With HISS, we obtain for the (001) face of wolframite-type ferrous molybdate (4.9 Å thin film) (remark: doubtful: this k-mesh is coarse for a metal) an electron affinity (EA) of 4.01 eV.